Calculated properties

## amorphous InGaZnO4, O atom (bonded to 1 In, 1 Ga and 1 Zn; 3.16 Å from the defect) at an O vacancy holding one H (charge -1; as H on metal; the missing O was bonded to 2 In and 2 Zn; nearest metals In at 2.0 Å, Zn at 2.0 Å, In at 2.5 Å, Zn at 2.8 Å and Ga at 3.6 Å)
HSE06 on r²SCAN geometries results
remark: such values missed their lab check; a learned potential made the glass; it may ionize in a larger cell; metals trap two of the electrons, and in HSE06 such forms are almost never as stable as charge +1
C_Q (e²qQ/h) of ¹⁷O: 5.14 MHz

## reaction cyclo[CH2CH2CHCHCH]* → CpH* + H* on Sc/Si-terminated ScSi(010) (axes c < a < b)
harmonic transition-state theory on rev-vdW-DF2 results
remark: this method missed its lab check on barriers; the barrier may be too low, as DFT didn't follow the whole path
log10 kf(200 °C) in s⁻¹: 5.8
log10 kf(300 °C) in s⁻¹: 6.9
log10 kf(400 °C) in s⁻¹: 7.8
log10 of the reverse rate constant in s⁻¹ at 300 °C, per site at unit coverages: 6.4

## amorphous SiO2 with 4.1 OH per nm², reaction O-H* + O-WCl4* → (O)2WCl3* + HCl (later ligand exchange; following O-H* + WCl5 → O-WCl4* + HCl; the grafted W is bonded to one O and one OH of the surface), 1.45 nm² cell
HSE06-D3(BJ)//r²SCAN+rVV10 with a ωB97M-V cluster correction results
remark: r2SCAN+rVV10 missed its lab check on barriers; a higher saddle may lie on the way; a lower path may exist; one patch of a glass that a learned potential made
forward reaction barrier, Ea,fwd: 0.77 eV
ΔE‡_rev (adsorbed products): 0.15 eV
overall reaction barrier, maximum energy rise from any state to a subsequent state, including product desorption: 0.97 eV

## the first transition state in the aqueous cleavage of the Si-N bond of Si(NHSiH3)2(NH2)-NH2 (a cluster model of silicon nitride) by water (helped by H2PO4⁻), 3 further explicit waters, etchant at 1 mol/L, associative path; at this point: Si-O forms
ωB97M-V/SMD//B3LYP-D4 results
WBI(Si–N_leaving): 0.52
IAO charge on the central Si atom: 1.72 e
intrinsic atomic orbital (IAO) charge of the departing nitrogen: -0.77 e
WBI of the forming Si–O bond: 0.25

## 4-atom copper nucleus on the clean TaC(100) surface, putative global minimum, unreacted with the surface
PBEsol results
remark: the same calculation in r2SCAN+rVV10 missed its lab check
binding energy per atom relative to isolated adatoms (positive = bound): 0.72 eV
detachment energy of one atom to an isolated adatom: 0.94 eV
formation energy per atom relative to the bulk metal: 0.74 eV
per-atom atomization energy of the supported cluster, to free atoms and the bare surface: 3.33 eV
fragmentation energy into adsorbed clusters of 2 and 2 atoms: 0.75 eV

## reaction GeH2(CO)(g) + e⁻ → GeH(CO)⁻(g) + H(g)
B2GP-PLYP-D3(BJ)//ωB97X-D3(BJ) results
remark: not checked against measurements
thermodynamic threshold energy at 0 K: 1.34 eV

## diamond cubic Si [Fd-3m], Re on Si's site, charge 0, spin 1/2, about D2d symmetry, nucleus: Si with 4 Si at 2.35 to 2.37 Å, 3.86 Å from the atom with the most spin, mean of 4 alike
DD-PBE0 on HSE06 geometries results
remark: a mean over unlike nuclei or directions; the isotropic part lacks core polarization
isotropic HFCC of ²⁹Si: -7.48 MHz
²⁹Si anisotropic HFCC A_aniso (A∥ = A_iso + 2A_aniso): -1.23 MHz

## gas-phase ion-pair dissociation e⁻ + OsF3 → OsF2⁺ + F⁻ + e⁻
CCSD(T)//ωB97X-D3(BJ) results
remark: not checked against measurements
thermodynamic threshold energy at 0 K: 10.16 eV

## amorphous In-Ga-Zn-O (In:Ga:Zn = 1:2:1), Zn atom (neighbours O at 1.84, 1.92 and 1.93 Å; nearest metal Ga at 3.06 Å; 2.03 Å from the defect) at an O vacancy (charge +1; the missing O was bonded to 1 In, 1 Ga and 1 Zn; nearest metals Ga at 1.9 Å, Zn at 2.0 Å, In at 2.9 Å, Ga at 3.1 Å and Ga at 3.2 Å)
LAK on r²SCAN geometries results
remark: not checked against measurements; a learned potential made the glass; the isotropic part lacks core polarization; this form is never the stable one in HSE06
⁶⁷Zn isotropic hf coupling: 30.4 MHz
smallest-magnitude principal value of the ⁶⁷Zn hyperfine tensor: 22.6 MHz
intermediate-magnitude principal component of the zinc-67 hyperfine interaction: 25.3 MHz
principal ⁶⁷Zn hyperfine coupling constant of largest magnitude: 43.2 MHz

## fcc Ir(110) dosed at random with O to 15.1 atoms/nm² and then annealed, 2-sample average, 125 Å² lateral cell
r²SCAN + Boltzmann transport results
remark: this method missed its lab check
1 − p, with p the Fuchs specularity parameter (0 for specular reflection): 0.909
surface-scattering contribution to the resistivity–thickness product per surface, thick-film limit, averaged over current directions: 6.35 μΩ cm nm
dρ/d(1/t) per surface in the thick-film limit, J ∥ [1-10]: 5.02 μΩ cm nm
dρ/d(1/t) per surface in the thick-film limit, J ∥ [001]: 7.67 μΩ cm nm

## monoclinic β polymorph of Ga2O3 (C2/m) with O-site Br doping (site fraction 2.78%, dopant density 1.6×10²¹/cm³), periodic array of neutral dopants, site beside 3 Ga (1 of them tetrahedral), at the undoped r2SCAN lattice, no spin-orbit coupling
LAK on r²SCAN geometries results
remark: not checked against measurements; forms that distort the whole host were lower
dopant-induced energy shift of the lowest-lying state split from the valence-band edge: -0.275 eV
spectral weight (SW) of the lowest of the levels split from the top of the valence band: 12 %
doping-induced shift of the second-lowest sublevel of the split valence band edge: -0.017 eV
spectral weight in the next-to-lowest level arising from valence band edge splitting: 8 %
shift on doping of the third-lowest level into which the valence band edge splits: 0.098 eV
spectral weight of the third-lowest level into which the valence band edge splits: 69 %

## CH2C(O)CHC(CH)O* + O* -> CH2C(O)CHC(C)O* + OH* on Ru (10-11)
RPBE//rev-vdW-DF2 results
remark: not checked against measurements
reaction energy with each species adsorbed separately: 0.23 eV